DFT results

OFR2 gives In8S2SeTe (Pmm2) ((1,1) superlattice) (remark: doubtful) a mean density of states in a window of roughly ±0.4 eV centred on E_F of 0.268 states/eV per atom.

DFT (PBEsol) predicts that Al2Co2CuIn2Ni (Pmm2) ((1,1) superlattice) has a mean density of states in a window of roughly ±0.4 eV centred on E_F of 0.524 states/eV per atom, a spin polarization ratio near the Fermi energy of -2.36 % and a maximum local spin moment of 0.268 Bohr magnetons.